Computed values

- ZnGaInO$_{4}$ [P2/m, no. 10], Pt interstitial (Pt$_\text{i}$), ordered cations, minimum-energy point on the diffusion path: r2SCAN meta-GGA (remark: a rival form or path lies close; not checked against measurements) lowest eigenvalue of the elastic dipole tensor in charge state +2, with the Fermi level at the VBM (positive for lattice expansion) 19.6 eV, second-largest principal value of the elastic dipole tensor P$_{ij}$ at q = +2 with the Fermi level at the valence band edge (positive sign for expansion) 25.3 eV, largest eigenvalue of the defect force-dipole tensor at charge +2, with the Fermi level at the valence band edge (positive when the defect expands the lattice) 34.1 eV
- Zn(iPr)2 adsorbed on bare Cu(111), coverage 0.67 per nm², reacted: split into ZnC3H7 (on Cu) and C3H7 (on Cu), 1 Zn-C bond opened: r2SCAN+rVV10 (remark: this method missed its lab check; other products may be lower) adsorption energy with surface reaction, referenced to the gas-phase molecule (exothermic negative) -1.61 eV
- monoclinic HfO2 [P21/c], C on O's site next to F on O's site, charge -1, on the O site with 4 Hf at 2.14 to 2.25 Å and the O site with 3 Hf at 2.04 to 2.14 Å, atom: Hf with 5 O at 2.06 to 2.26 Å, 1 C at 2.11 Å and 1 F at 2.34 Å, 2.1 Å from the defect: PBEsol ΔSCF on r2SCAN geometries (remark: such values missed their lab check, which had only other elements; the frozen core may make Hf's shifts 10 to 20% too large) binding-energy shift of the Hf 4f photoemission peak from its position in the defect-free material -0.95 eV
- diamond cubic Si [Fd-3m], interstitial vanadium (V, which isn't a vacancy), charge +2, spin 3/2, about Td symmetry: HSE06 hybrid DFT total silicon spin population 0.60 electrons, total vanadium spin population 2.40 electrons
- MoH2Cp adsorbed on Mo(111): r2SCAN+rVV10//rev-vdW-DF2 (remark: the same calculation in rev-vdW-DF2 missed its lab check) E$_{f}$ [reference phases: Mo(s), CH$_{4}$(g), H$_{2}$(g)] 2.74 eV
- hydroxylated α-Al2O3(0001), with 15.3 bridging OH per nm², reaction O-H* + O-TiCl3* → (O)2TiCl2* + HCl (later ligand exchange; following O-H* + TiCl4 → O-TiCl3* + HCl; the grafted Ti is bonded to one O and two OH of the surface), 1.37 nm² cell: transition-state theory on RPBE//r2SCAN+rVV10 (remark: r2SCAN+rVV10 missed its lab check on barriers; the products lie above the transition state) log10 of the rate constant in s⁻¹ at 100 °C 1.9, log10 of the rate constant in s⁻¹ at 200 °C 4.2, log10 of the rate constant in s⁻¹ at 300 °C 5.8, log10 of the rate constant in s⁻¹ at 400 °C 6.8
- clean Si(001)-2×1, reaction GeH2(g) → GeH2* (addition to dangling bonds; the Ge atom bridges the two sites) at neighbouring atoms of two dimers in one row (bare Ge and bare Ge), 2.36 nm² cell: RPBE//r2SCAN+rVV10 (remark: not checked against measurements; a state with two lone dangling bonds may have a lower, spin-polarized form) reaction energy relative to the separated reactants -1.66 eV
- surface-methylated a-SiO$_{2}$ mimicking SiOCH (per nm²: 2.8 Si-CH$_{3}$, 1.4 OH) with O-MoOF$_{3}$* grafted by reaction of MoOF$_{4}$ at O-H* (byproduct HF), reaction MoOF3* + H2 → MoHF3(OH)*, in-plane cell area 1.45 nm²: optB88-vdW//r2SCAN+rVV10 (remark: not checked against measurements; one patch of a glass that a learned potential made; the adsorbed and transition states count from slightly different forms of the surface; the reference surface relaxed to a lower form; the slab may have a lower form) reaction barrier from the adsorbed state 2.19 eV
- wurtzite Al$_{0.67}$Sc$_{0.33}$N doped with 4.17% B on the cation sites, zero stress, single Al$_{30}$Sc$_{16}$B$_{2}$N$_{48}$ SQS, lowest-energy unconstrained switching path found, 48 f.u. reversed: HSE06 on r2SCAN+rVV10 geometries calculated band gap (at the transition state) 3.7 eV
- dissociation of adsorbed AlClF$_{2}$ into AlF$_{2}$* and Cl* on Al-terminated RuAl(100): rev-vdW-DF2 (remark: this method missed its lab check) barrier height from the adsorbed reactant to the transition state 0.85 eV, transition-state energy relative to the gas-phase reactant -1.93 eV
- Ru [P63/mmc], free-standing 1.71 nm thick (0001) film, 8 atomic layers, with 7.9 O atoms/nm² adsorbed in an ordered layer on the top face, 300 K, current along [11-20]: r2SCAN meta-GGA (remark: not checked against measurements) Sharvin conductance per unit width with E$_{F}$ shifted by -0.2 eV 27.5 G₀/nm, Sharvin conductance per unit width with E$_{F}$ shifted by -0.1 eV 26.8 G₀/nm, Sharvin conductance per unit width with E$_{F}$ shifted by +0.1 eV 28.3 G₀/nm, Sharvin conductance per unit width with E$_{F}$ shifted by +0.2 eV 28.8 G₀/nm
- ZrSiO4 [I41/amd], vacancy of O next to a vacancy of Zr, in its lowest form at each charge: r2SCAN meta-GGA (remark: not checked against measurements) (0/2-) CTL above the VBM 0.78 eV, pressure coefficient of ε(0/-2) − E$_{V}$ 12 meV/GPa, rate of change with pressure of E$_{C}$ − E$_{T}$ for the (0/-2) level 16 meV/GPa
- non-crystalline HfO$_{2}$ confined between the (001) faces of two Ti$_{3}$AlC electrodes, Hf atom (bonded to 5 O at 2.05 to 2.15 Å; 2.2 Å from the defect's centre; 2.8 Å into the amorphous HfO2 from the electrode's outer plane) at an O vacancy (1.8 Å into the amorphous HfO2 from the electrode's outer plane) in a stack: LAK ΔSCF on r2SCAN geometries (remark: atoms' shifts narrowly missed their lab check; one small model of the interface; the stack's own moments are left out; a final state screened by an electron from the metal, up to 1 eV under the poorly screened one; the oxide's binding energies are probably too high) Hf 4f XPS binding energy difference (solid vs. Fermi level minus gas-phase HfF$_{4}$ vs. vacuum level) -8.41 eV
- gaseous n-C3F7, name: heptafluoropropyl radical: binary-encounter-Bethe (BEB) theory on Hartree-Fock orbitals with an ωB97M-V threshold (remark: not checked against measurements) E(σ$_{max}$) for electron-impact ionization 127 eV
- wurtzite GaN [P63mc], interstitial Ru, net spin 1 μB at charge +1 and 0 μB at charge 0, in a metastable form at charge +1: HSE06 hybrid DFT (remark: one charge is never the lowest (negative U); the spin is unsure; such energies were too low in their lab check) vertical emission energy for radiative electron capture at charge state +1 0.35 eV, vertical photoionization energy for electron emission from charge state 0 1.38 eV, classical (Franck-Condon) emission energy for radiative hole capture at charge 0 1.84 eV, vertical hole photoionization energy of the defect in charge state +1 2.87 eV
- O-covered Ir(111) (0.25 ML, fcc sites, 2×2), C atom (bonded to F, and to O and Ir of the surface) of intact adsorbed CF, adsorbed at a surface density of 0.98 × 10¹⁴ per cm²: r2SCAN on r2SCAN+rVV10 geometries (remark: at best metastable, as a reacted form is lower; a bond of the surface opens) Bader charge on C in the ground state 1.42 e, C Bader charge (core-hole state, incl. hole charge) 0.51 e, adsorbate Bader electron gain in the core-hole state (overstates charge transfer) 1.59
- bare Ta(110), O atom (in C2H5O; bonded to C, and to 3 Ta of the surface) of reacted EtOH (split into C2H5O (on Ta) and H (on Ta)), coverage 0.81 per nm²: PBEsol ΔSCF on r2SCAN+rVV10 geometries (remark: not checked against measurements; other products may be lower) core-level O 1s binding-energy shift (relative to O bonded to H and C in gaseous EtOH, after adding the adsorbate-free surface's work function) -1.47 eV